formula & symmetry & system & functional & remark & result \\
\hline
RhP3 & Im-3 & Ag substituting for Rh, 1 in 8 & GGA-PBEsol & - & density of states within about 0.4 eV of the Fermi level 0.189 states/eV per atom \\
211 MAX phase Nb2AlC & - & F replacing C (F_C), site fraction 1/8 & r²SCAN & - & density of states within about 0.4 eV of the Fermi level 0.328 states/eV per atom \\
Cu2 Ga2 Ni1 Pd1 Zr2 & P-4m2 & neutral Cu vacancy defect (Vac_Cu) (14-fold site), supercell of 32 atoms & GGA-PBEsol & - & density of states within about 0.4 eV of the Fermi level 0.468 states/eV per atom \\
hexagonal ZrO & - & Ru replacing Zr (Ru_Zr) (6-fold site), site fraction 1/18 & HSE & - & density of states within about 0.4 eV of the Fermi level 0.166 states/eV per atom \\
Cu1 Ga2 V1 & P4/mmm & - & r²SCAN+SOC & - & density of states within about 0.4 eV of the Fermi level 0.332 states/eV per atom \\
Al3 Pd1 Zr2 & R-3m & vanadium replacing Zr, site fraction 1/8 & GGA-PBEsol & - & density of states within about 0.4 eV of the Fermi level 0.770 states/eV per atom; spin polarisation near the Fermi level -8.45 %; net spin moment of the cell 3.43 μB; largest spin moment on one atom 2.149 μB \\
Al1 Au3 Ca2 Zn4 & P-4m2 & neutral Al on the Au site (Al_Au) (5-fold site), supercell of 30 atoms & optB88-vdW & - & density of states within about 0.4 eV of the Fermi level 0.427 states/eV per atom \\
Pt5S4Se5Te & P3m1 & neutral Pt vacancy (site 4 of 5), 45-atom cell & optB88-vdW & - & density of states within about 0.4 eV of the Fermi level 0.319 states/eV per atom \\
N1 Ti1 V2 & P4/nmm & neutral N vacancy defect (Va_N), supercell of 32 atoms & GGA-PBEsol & - & density of states within about 0.4 eV of the Fermi level 0.893 states/eV per atom \\
SrLa3Zn2 & P4/mmm & Mg substituting for Zn, 1 in 8 & GGA-PBEsol & - & density of states within about 0.4 eV of the Fermi level 1.164 states/eV per atom \\
Ba2Pd6AuB & R-3m & Ag substituting for Pd, 1 in 24 & r²SCAN+rVV10 & - & density of states within about 0.4 eV of the Fermi level 0.272 states/eV per atom \\
Al2 As1 Sb1 & R-3m & - & LDA & - & density of states within about 0.4 eV of the Fermi level 0.368 states/eV per atom \\
As1 Cr1 Pd1 & Pnma & - & HSE & - & density of states within about 0.4 eV of the Fermi level 0.233 states/eV per atom; spin polarisation near the Fermi level 14.51 %; largest spin moment on one atom 3.541 μB \\
Cu1 Ga1 Se4 Zn2 & R3m & neutral Zn vacancy defect (Vac_Zn) (site 2 of 2), supercell of 32 atoms & GGA-PBEsol & doubtful: the average over energy may be far from the value at the Fermi level itself, and can even change the other way & density of states within about 0.4 eV of the Fermi level 0.176 states/eV per atom \\
Sr2Au3Al4Sb & P-4m2 & neutral Au vacancy (4-fold site), 30-atom cell & HSE & - & density of states within about 0.4 eV of the Fermi level 0.320 states/eV per atom \\
C1 Hf1 N3 Zr3 & P4mm & Pb replacing Zr (Pb_Zr) (next to 6 N), site fraction 1/12 & AM05 & - & density of states within about 0.4 eV of the Fermi level 0.277 states/eV per atom \\
Ir1 Te2 Zr6 & P31m & neutral Ir on the Te site (Ir_Te), supercell of 27 atoms & GGA-PBEsol & - & density of states within about 0.4 eV of the Fermi level 0.838 states/eV per atom \\
Ge1 Si1 Sn3 & Imma & - & optB86b-vdW & - & density of states within about 0.4 eV of the Fermi level 0.130 states/eV per atom \\
In3 Pd12 Sn1 & P4/mmm & Ga replacing In (Ga_In) (site 1 of 2), site fraction 1/6 & N12 & - & density of states within about 0.4 eV of the Fermi level 0.713 states/eV per atom \\
Hf1 Pd6 Ti2 Zr3 & Cmmm & - & r²SCAN & - & density of states within about 0.4 eV of the Fermi level 0.927 states/eV per atom; energy of mixing from ZrTiPd2 and ZrHfPd2 in the P4/mmm structure 2.950 meV/atom \\
Y3Sn3Ge & Cmcm & - & SG4 & - & density of states within about 0.4 eV of the Fermi level 0.408 states/eV per atom \\
La6In2NF & Fm-3m & Ge substituting for In, 1 in 8 & MS-PBEl & - & density of states within about 0.4 eV of the Fermi level 0.723 states/eV per atom \\
As5 In8 N3 & I-4m2 & Ge replacing As (Ge_As) (site 1 of 2), site fraction 1/10 & SOGGA & - & density of states within about 0.4 eV of the Fermi level 0.231 states/eV per atom \\
Ge3 Ir4 La2 Ti1 & P-4m2 & neutral La interstitial (La_i), supercell of 30 atoms & TASK & doubtful: the average over energy may be far from the value at the Fermi level itself, and can even change the other way & density of states within about 0.4 eV of the Fermi level 0.485 states/eV per atom \\